First-principles data

amorphous 27.1Al₂O₃–23.3Na₂O–25.6SiO₂–24.1ZrO₂ (mol%) by r2SCAN+rVV10 (remark: a learned potential made the glass) => harmonic specific heat at 100 K 0.289 J/(g K), harmonic specific heat at 150 K 0.434 J/(g K), harmonic specific heat at 200 K 0.549 J/(g K), harmonic specific heat at 250 K 0.638 J/(g K), harmonic specific heat at 300 K 0.709 J/(g K), harmonic specific heat at 400 K 0.806 J/(g K)
Cu₅₁La₄₉ metallic glass by DFT (r2SCAN) (remark: a learned potential made the glass) => harmonic specific heat at 100 K 0.209 J/(g K), harmonic specific heat at 150 K 0.229 J/(g K), harmonic specific heat at 200 K 0.237 J/(g K), harmonic specific heat at 250 K 0.241 J/(g K), harmonic specific heat at 300 K 0.243 J/(g K), harmonic specific heat at 400 K 0.245 J/(g K)
a-Ga₄₀O₆₀, Au atom occupying a Ga site (Au_Ga) by hybrid DFT (HSE06) (remark: this method missed its lab check; a learned potential made the glass) => standard deviation over sites of the vertical charge transition level above the VBM, charge +1 to 0 0.35 eV, standard deviation over sites of the vertical charge transition level above the VBM, charge -1 to 0 0.20 eV, standard deviation over sites of the vertical charge transition level above the VBM, charge -2 to -1 0.16 eV
a-Hf₀.₈Zr₀.₁₁Mg₀.₀₉O₁.₀₅₇N₀.₅₆₉ by r2SCAN+rVV10 (remark: a learned potential made the glass) => ρ 9.03 g/cm3